First-principles data

At the r²SCAN level, ordered Mg<sub>0.2</sub>Cd<sub>0.8</sub>O [I-4, no. 82] shows an elongation of the equilibrium shape of 1.01, a flatness of the equilibrium shape of 1, a share of the equilibrium shape on its main form of face of 62 %, a mean surface energy of the equilibrium shape of 1.03 J/m², a formation energy of a 5 nm particle of -1.377 eV per atom and a sphericity of the equilibrium shape of 0.914. At the r²SCAN level, Sc<sub>4</sub>GeS<sub>3</sub> [I4/mmm, no. 139] shows an elongation of the equilibrium shape of 1.07, a flatness of the equilibrium shape of 1, a mean surface energy of the equilibrium shape of 0.70 J/m², a formation energy of a 5 nm particle of -1.737 eV per atom, a sphericity of the equilibrium shape of 0.81 and a share of the equilibrium shape on {001} of 31.8 %. At the r²SCAN level, LaFe<sub>4</sub>Al<sub>8</sub> [I4/mmm, no. 139] shows an elongation of the equilibrium shape of 1.01, a flatness of the equilibrium shape of 1, a share of the equilibrium shape on its main form of face of 28 %, a mean surface energy of the equilibrium shape of 1.642 J/m², a formation energy of a 5 nm particle of -0.140 eV per atom and a sphericity of the equilibrium shape of 0.96. According to r2SCAN+rVV10, Lu4AsS3 [I4/mmm] has an elongation of the equilibrium shape of 1, a flatness of the equilibrium shape of 1.01, a mean surface energy of the equilibrium shape of 0.899 J/m², a formation energy of a 5 nm particle of -1.872 eV per atom and a sphericity of the equilibrium shape of 0.81. At the r²SCAN level, MgNi<sub>12</sub>Al<sub>3</sub> [P4/mmm, no. 123] shows an elongation of the equilibrium shape of 1, a flatness of the equilibrium shape of 1.12, a mean surface energy of the equilibrium shape of 2.077 J/m², a formation energy of a 5 nm particle of -0.139 eV per atom and a sphericity of the equilibrium shape of 0.93. According to r²SCAN, Sr<sub>3</sub>Sc<sub>4</sub>O<sub>9</sub> [R3, no. 146] has an elongation of the equilibrium shape of 1.06 and a sphericity of the equilibrium shape of 0.915. At the r2SCAN+rVV10 level, zinc-blende InP [F-43m] shows an elongation of the equilibrium shape of 1, a flatness of the equilibrium shape of 1, a share of the equilibrium shape on its main form of face of 93 %, a mean surface energy of the equilibrium shape of 0.86 J/m², a formation energy of a 5 nm particle of -0.172 eV per atom and a sphericity of the equilibrium shape of 0.92. When InP (F-43m) is measured, the surface energy is 0.86 J/m² (single crystal, (110) face, indentation bend fracture). At the vdW-DF-cx level, Bi<sub>2</sub>Sn<sub>2</sub>S<sub>5</sub> [P-3m1, no. 164] shows an elongation of the equilibrium shape of 1, a flatness of the equilibrium shape of 2.52, a share of the equilibrium shape on its main form of face of 51 %, a mean surface energy of the equilibrium shape of 0.25 J/m², a formation energy of a 5 nm particle of -0.370 eV per atom and a sphericity of the equilibrium shape of 0.74.